Computed values

## Cu2In2Se3S (No. 5), hydrogen in an interstitial position
the study of a defect (r2SCAN, against HSE06's band edges) results
E_f(defect) at EF = (EV + EC)/2 for the most favorable chemical potentials: 1.39 eV

## Mg2SnSiN4 (No. 7), aluminum incorporated on the silicon sublattice
the study of a defect (r2SCAN+rVV10, against HSE06's band edges, with one trapped carrier's self-interaction removed) results
E_f(defect) at EF = (EV + EC)/2 for the most favorable chemical potentials: 0.80 eV

## ordered Hf0.25Zr0.75O2 (No. 111), lithium in an interstitial position
the study of a defect (r2SCAN, against HSE06's band edges) results
E_f(defect) at EF = (EV + EC)/2 for the most favorable chemical potentials: -0.23 eV
lithium interstitial defect formation energy relative to the pure element, with the Fermi level at midgap: -0.84 eV

## ordered Ga0.5Al1.5Te3 (No. 1), beryllium incorporated on the aluminum sublattice
the study of a defect (r2SCAN, against HSE06's band edges, with one trapped carrier's self-interaction removed) results
E_f(defect) at EF = (EV + EC)/2 for the most favorable chemical potentials: 0.02 eV

## AsSe2 (No. 14), hydrogen in an interstitial position
the study of a defect (r2SCAN+rVV10, against HSE06's band edges) results
E_f(defect) at EF = (EV + EC)/2 for the most favorable chemical potentials: 1.21 eV

## (NO2)SbF6 (No. 65), silicon incorporated on the nitrogen sublattice
the study of a defect (r2SCAN+rVV10, against HSE06's band edges) results
E_f(defect) at EF = (EV + EC)/2 for the most favorable chemical potentials: 6.97 eV

## half-Heusler TiPtSn (F-43m), interstitial H
the study of a defect (r2SCAN, against HSE06's band edges) results
E_f(defect) at EF = (EV + EC)/2 for the most favorable chemical potentials: 1.62 eV
formation energy of H_i⁺ at the VBM: 0.97 eV

## Li3CuO2 (Ibam), Li vacancy
the study of a defect (r2SCAN, against HSE06's band edges) results
E_f(defect) at EF = (EV + EC)/2 for the most favorable chemical potentials: -0.86 eV

## ordered ZnTe0.8Se0.2 (No. 82), antimony incorporated on the tellurium sublattice
the study of a defect (r2SCAN, against HSE06's band edges) results
E_f(defect) at EF = (EV + EC)/2 for the most favorable chemical potentials: 0.26 eV

## ordered CdSe0.25S0.75 (No. 139), chlorine incorporated on the sulfur sublattice
the study of a defect (r2SCAN, against HSE06's band edges) results
E_f(defect) at EF = (EV + EC)/2 for the most favorable chemical potentials: -1.06 eV

## CuIn2PS2 (No. 119), hydrogen in an interstitial position
the study of a defect (r2SCAN, against HSE06's band edges) results
E_f(defect) at EF = (EV + EC)/2 for the most favorable chemical potentials: 1.23 eV

## Ca3SiO (No. 62), silver incorporated on the calcium sublattice
the study of a defect (r2SCAN, against HSE06's band edges) results
E_f(defect) at EF = (EV + EC)/2 for the most favorable chemical potentials: 1.16 eV

## orthorhombic SiAs2 (No. 55), hydrogen in an interstitial position
the study of a defect (r2SCAN+rVV10, against HSE06's band edges) results
E_f(defect) at EF = (EV + EC)/2 for the most favorable chemical potentials: 1.68 eV

## CsRbBeSiTe4 (No. 5), aluminum incorporated on the silicon sublattice
the study of a defect (r2SCAN+rVV10, against HSE06's band edges, with one trapped carrier's self-interaction removed) results
E_f(defect) at EF = (EV + EC)/2 for the most favorable chemical potentials: 0.26 eV

## CuBSe2 (P21/c), interstitial H
the study of a defect (r2SCAN, against HSE06's band edges) results
E_f(defect) at EF = (EV + EC)/2 for the most favorable chemical potentials: 1.00 eV

## Sm3AlS6 (No. 36), phosphorus incorporated on the sulfur sublattice
the study of a defect (r2SCAN, against HSE06's band edges) results
E_f(defect) at EF = (EV + EC)/2 for the most favorable chemical potentials: 1.20 eV